Computed values

Calculations on an O atom (neighbours Ga at 1.81 Å (which has 5 O), Zn at 2.01 Å (4 O), In at 2.09 Å (6 O), In at 2.48 Å (6 O)) in amorphous In-Ga-Zn oxide (In:Ga:Zn = 3:1:2) (defect-free, quenched sample 2, 1 eV broadening, energy scale calibrated to ZnO's measured peak) with r2SCAN with half a core hole (remark: such values missed their lab check; a learned potential made the glass) yield an onset of the O K-edge absorption (where the cross-section reaches 0.25 Mb) of 532.11 eV, a centroid of the O K-edge absorption (over 528 to 548 eV) of 539.23 eV, a peak energy of the O K-edge absorption (1st of 4 peaks) of 536.4 eV, a peak energy of the O K-edge absorption (2nd of 4 peaks) of 539.3 eV, a peak energy of the O K-edge absorption (3rd of 4 peaks) of 541.7 eV and a peak energy of the O K-edge absorption (4th of 4 peaks) of 544.4 eV. With LAK with a full core hole on r2SCAN geometries, we obtain for an O atom (neighbours In at 2.10 Å (which has 5 O), In at 2.16 Å (4 O), In at 2.26 Å (6 O), In at 2.45 Å (6 O); 2.27 Å from the defect) at an O vacancy (charge +2; the missing O was bonded to 3 In; nearest metals In at 2.1 Å, In at 2.2 Å, In at 2.3 Å, In at 3.2 Å and In at 3.3 Å) in a-In–Ga–Zn–O with cation ratio In:Ga:Zn = 3:1:1 (1 eV broadening, energies calibrated against the measured ZnO peak) (remark: such values missed their lab check; a learned potential made the glass) an onset of the O K-edge absorption (where the cross-section reaches 0.25 Mb) of 530.84 eV, a centroid of the O K-edge absorption (over 528 to 548 eV) of 538.22 eV, a peak energy of the O K-edge absorption (1st of 3 peaks) of 532.4 eV, a peak energy of the O K-edge absorption (2nd of 3 peaks) of 538.6 eV and a peak energy of the O K-edge absorption (3rd of 3 peaks) of 541.6 eV.